Computed values

the Si₂Cl₆* → SiCl₂SiCl₃* + Cl* step on Ni/Si-terminated NiSi(111) carrying 1.3 preadsorbed N,N'-diisopropylacetamidinate (iPr-amd) ligands per nm² (1.54 nm² cell, iPr-amd: N,N'-diisopropylacetamidinate) was studied in rev-vdW-DF2, where its dTS(Si-Cl), breaking bond equals 2.48 angstrom, its absolute value of the transition-state imaginary frequency, frozen slab equals 141 1/cm, its q_ads(TS), net Bader charge equals -0.73 e and its ZPVE correction to the forward barrier height equals -0.05 eV.